DFT results

Calculations on a Nb4O5(001) slab (P42/nmc, no. 137) (film thickness 9.6 Å) with DFT (PBEsol) yield a surface energy of 2.14 J/m².